First-principles data

| formula | system | theory | remark | result |
|---|---|---|---|---|
| pristine CoSi₂(111) slab with Si-Co-Si trilayer termination after N adsorption at 0.9 per nm² | reaction 1/2 N2(g) → N(surface), 1.10 nm^2 surface supercell | r2SCAN+rVV10 | not checked against measurements; a rebuilt layer, which a real surface needn't reach; r2SCAN+rVV10's magnetism here may be an artefact | mean reaction energy (from zero up to this coverage) 0.01 eV |
| F-adsorbed cubic TaN(100) (θ = 5.2 F/nm², initially adsorbate-free surface) | reaction HF(g) → F(surface) + 1/2 H2(g), 0.77 nm^2 surface supercell | rev-vdW-DF2//r2SCAN+rVV10 | not checked against measurements; r2SCAN+rVV10's magnetism here may be an artefact; the starting surface has a lower form | mean reaction energy (from zero up to this coverage) -1.82 eV |
| HF/SnO₂(110) (rutile, 1.6 molecules nm⁻² adsorbed on the clean surface) | reaction HF(g) → HF(surface, split or whole), 1.29 nm^2 surface supercell | rev-vdW-DF2//r2SCAN+rVV10 | not checked against measurements; sensitive to the slab's thickness | mean reaction energy (from zero up to this coverage) -1.95 eV; mean reaction energy (from 0.8 per nm² up to this coverage) -1.97 eV |
| initially bare hexagonal La2O3(0001), after replacing 5.8 O per nm² by 2 Cl each | reaction O(surface) + 2 HCl(g) → 2 Cl(surface) + H2O(g), 1.20 nm² cell | r2SCAN+rVV10 | not checked against measurements; a rebuilt layer, which a real surface needn't reach | mean reaction energy (from zero up to this coverage) -2.91 eV; mean reaction energy (from 3.3 per nm² up to this coverage) -2.71 eV |
| GaN(10-10), with one OH on each top Ga and one H on each top N, after adsorbing 8.1 HF per nm² | reaction HF(g) → HF(surface, split or whole), 0.99 nm² cell | HSE06//r2SCAN+rVV10 | not checked against measurements; a rebuilt layer, which a real surface needn't reach | mean reaction energy (from zero up to this coverage) -0.92 eV; mean reaction energy (from 6.1 per nm² up to this coverage) -0.91 eV |
| originally adsorbate-free NiSi(010) (space group setting Pnma, shortest cell edge b) after an uptake of 7.1 N atoms/nm² | reaction NH3(g) → N(surface) + 3/2 H2(g), 1.13 nm^2 surface supercell | RPBE//r2SCAN+rVV10 | not checked against measurements; a rebuilt layer, which a real surface needn't reach; the starting surface has a lower form | mean reaction energy (from zero up to this coverage) 0.27 eV |
| initially bare β-Si₃N₄(101̄0) surface after substitution of 3 Br for each of 1.5 N atoms per nm² | reaction N(surface) + 3 HBr(g) → 3 Br(surface) + NH3(g), 1.32 nm^2 surface supercell | RPBE//r2SCAN+rVV10 | not checked against measurements; a rebuilt layer, which a real surface needn't reach | mean reaction energy (from zero up to this coverage) -4.73 eV; mean reaction energy (from 0.8 per nm² up to this coverage) -2.55 eV |
| restructured clean m-ZrO₂(001) after substituting 2 Br for each of 2.8 O atoms per nm² | reaction O(surface) + Br2(g) → 2 Br(surface) + 1/2 O2(g), 1.07 nm^2 surface supercell | rev-vdW-DF2//r2SCAN+rVV10 | not checked against measurements; a rebuilt layer, which a real surface needn't reach | mean reaction energy (from zero up to this coverage) -0.13 eV |
| O adsorbed at 17.7 per nm² on H-terminated Ge(110) (one H on each top Ge) | reaction O(g) → O(surface), 1.36 nm^2 surface supercell | r2SCAN+rVV10 | this method missed its lab check on metals; a rebuilt layer, which a real surface needn't reach | mean reaction energy (from zero up to this coverage) -5.58 eV |
| initially bare 4H-SiC(11-20), after adsorbing 0.9 O per nm² | reaction 1/2 O2(g) → O(surface), 1.07 nm² cell | r2SCAN+rVV10 | this method missed its lab check on metals; a rebuilt layer, which a real surface needn't reach; this coverage is unstable against its neighbours, or a lower structure was missed | mean reaction energy (from zero up to this coverage) -2.87 eV |
| initially bare Si(111), with adatoms and rest atoms (2×2), after adsorbing 11.7 I per nm² | reaction 1/2 I2(g) → I(surface), 1.53 nm² cell | rev-vdW-DF2//r2SCAN+rVV10 | r2SCAN+rVV10 missed its lab check on metals; a rebuilt layer, which a real surface needn't reach | mean reaction energy (from zero up to this coverage) -1.08 eV; mean reaction energy (from 10.4 per nm² up to this coverage) -0.20 eV |
| H/Ag(111) with 4.6 H atoms nm⁻² adsorbed on the originally clean surface | reaction 1/2 H2(g) → H(surface), 0.86 nm^2 surface supercell | r2SCAN+rVV10 | this method missed its lab check | mean reaction energy (from zero up to this coverage) 0.07 eV; mean reaction energy (from 3.5 per nm² up to this coverage) 0.05 eV |